First-principles data

We ran RPBE//r²SCAN+rVV10 on the etch step (*Si)GeHF2 → *SiF + GeHF(g) (GeHF leaving) on (111) surface of silicon with one H atop every top-layer Si atom (1.15 nm² surface cell) (remark: r2SCAN+rVV10 missed its lab check on barriers) and found that its activation energy is 1.22 eV.
When the reaction SiHCl(g) → SiHCl* (addition to dangling bonds; the Si atom bridges the two sites) at two neighbouring top atoms (bare C and bare C) on otherwise H-covered 4H-SiC(0001̄) (0.98 nm² surface cell) is calculated with ωB97M-V//r²SCAN+rVV10 (remark: r2SCAN+rVV10 missed its lab check on barriers; a spin crossing wasn't calculated; the saddle may be that of another motion), the Ea from the adsorbed state is 0.04 eV, the apparent activation energy (TS relative to the separated reactants) is -3.00 eV and the ΔE‡_rev is 2.05 eV.
When the reaction N-H* + PH2(tBu) → N-PH(tBu)* + H2 (PH2(tBu) = (tert-butyl)phosphine) on amorphous Si₂N₂O (1.7 NH₂/nm², 3.4 OH/nm², 3.4 NH/nm²) (1.18 nm² supercell) is calculated with ωB97M-V//r²SCAN+rVV10 (remark: r2SCAN+rVV10 missed its lab check on barriers; its edge-sharing tetrahedra may be unusually reactive; one patch of a glass that a learned potential made; the slab has a lower form), the activation barrier relative to the adsorbed state is 2.52 eV and the apparent barrier (transition state vs. separated reactants) is 1.94 eV.
We ran rev-vdW-DF2//r²SCAN+rVV10 on the reaction [CH3O]* + Ru(dmbd)(CO)3 → [CH3O]Ru(dmbd)(CO)2* + CO (Ru(dmbd)(CO)3 = tricarbonyl(2,3-dimethylbutadiene)ruthenium) at a full inhibitor layer of trimethoxy(propyl)silane (bound by Si(nPr)(OMe)3 → SiC5H13O2* + CH3O*; 1.7 per nm²) on bare TiN(100) (1.78 nm² cell) (remark: not checked against measurements; its electronic state is in doubt) and found that its activation barrier relative to the adsorbed state is 2.62 eV.